Compound, Method, Remark, log₁₀[k_∞(100 °C)/(cm³ molec⁻¹ s⁻¹)], log₁₀[k_∞(200 °C)/(cm³ molec⁻¹ s⁻¹)], log₁₀[k_∞(300 °C)/(cm³ molec⁻¹ s⁻¹)], log₁₀[k_∞(400 °C)/(cm³ molec⁻¹ s⁻¹)]
Sn(CH3)4 + CH3OH → Sn(CH3O)(CH3)3 + CH4 (gas-phase protonolysis), transition-state theory with Eckart tunneling on PBE0-D3(BJ)//ωB97X-D3(BJ), the same calculation in ωB97M-V missed its lab check on rates, -31.2, -27.5, -25.1, -23.3